{"compound": "CaZn₂Sb₂", "space_group": "P-3m1, trigonal", "system": "(0001)-plane biaxial strain: +2%, cell clamped out of plane", "method": "r2SCAN meta-GGA", "remark": "doubtful", "average DOS within approximately ±0.2 eV of the Fermi level [states/eV per atom]": 0.023}
{"compound": "CaC2-type yttrium dicarbide", "method": "r2SCAN meta-GGA", "average DOS within approximately ±0.2 eV of the Fermi level [states/eV per atom]": 0.243, "mean Fermi velocity ⟨vF⟩ [10⁵ m/s]": 9.644, "directionally averaged bare plasma frequency [eV]": 7.004, "basal-plane Drude plasma energy ħω_p [eV]": 6.431, "Drude plasma energy ħω_p along the c axis [eV]": 8.028, "(ρλ)_avg over directions [10⁻¹⁶ Ω m²]": 10.52}
{"compound": "AlCu₃", "space_group": "P-6m2, hexagonal", "system": "keeping the NiCu₃ lattice", "method": "DFT (PBEsol)", "average DOS within approximately ±0.2 eV of the Fermi level [states/eV per atom]": 0.259, "mean Fermi velocity ⟨vF⟩ [10⁵ m/s]": 7.885, "directionally averaged bare plasma frequency [eV]": 7.416, "basal-plane Drude plasma energy ħω_p [eV]": 7.101, "Drude plasma energy ħω_p along the c axis [eV]": 8.010, "(ρλ)_avg over directions [10⁻¹⁶ Ω m²]": 9.007}
{"compound": "NiZn3", "space_group": "P4/mmm", "method": "WC", "average DOS within approximately ±0.2 eV of the Fermi level [states/eV per atom]": 0.363, "mean Fermi velocity ⟨vF⟩ [10⁵ m/s]": 6.627}
{"compound": "ReC₂", "space_group": "P6₃/mmc, hexagonal", "method": "DFT (PBE)", "average DOS within approximately ±0.2 eV of the Fermi level [states/eV per atom]": 0.405}
{"compound": "L10 PtZn", "space_group": "P4/mmm, tetragonal", "system": "pressure: 5 GPa", "method": "r2SCAN meta-GGA", "average DOS within approximately ±0.2 eV of the Fermi level [states/eV per atom]": 0.200, "mean Fermi velocity ⟨vF⟩ [10⁵ m/s]": 12.02}
{"compound": "WVC₂", "space_group": "Pmm2, orthorhombic", "method": "DFT (PBEsol)", "average DOS within approximately ±0.2 eV of the Fermi level [states/eV per atom]": 0.721, "mean Fermi velocity ⟨vF⟩ [10⁵ m/s]": 2.991, "G_VRH [GPa]": 203.3, "Hill Young's modulus EH [GPa]": 509.9, "directionally averaged bare plasma frequency [eV]": 4.982, "(ρλ)_avg over directions [10⁻¹⁶ Ω m²]": 7.520}
{"compound": "hcp lutetium", "method": "DFT (PBE)", "average DOS within approximately ±0.2 eV of the Fermi level [states/eV per atom]": 1.729, "mean Fermi velocity ⟨vF⟩ [10⁵ m/s]": 2.909}